| compound | system | theory | remark | result |
|---|---|---|---|---|
| H-covered 4H-SiC(000-1) | neutral Al atom on Si's site, 0.98 nm² cell | rev-vdW-DF2//r2SCAN+rVV10 | r2SCAN+rVV10 missed its lab check | segregation energy from the sixth atomic layer to the second atomic layer (negative if favourable) 0.17 eV; segregation energy from the sixth atomic layer to the fourth atomic layer (negative if favourable) -0.02 eV |
| the reaction cyclo[C(CH2CH3)CH2CH2CHCH]* → EtCpH* + H* on Si-terminated CoSi2(111) | EtCpH: 1-ethylcyclopentadiene | harmonic transition-state theory on RPBE//rev-vdW-DF2 | - | log10 of the forward rate constant in s⁻¹ (200 °C) 3.0; log10 of the forward rate constant in s⁻¹ (300 °C) 4.8; log10 of the forward rate constant in s⁻¹ (400 °C) 6.0; log10 of the backward rate constant in s⁻¹ (300 °C, per site at unit coverages) 10.4 |